First-principles data

At the r²SCAN+rVV10 shifted to the HSE06 gap level, TlIn5S6 (space group P21/m) shows a RI at 589 nm (along b) of 2.92, a refractive index (589 nm, 46° from c) of 3.00 and a n(589 nm) at 40° from the a axis of 3.35.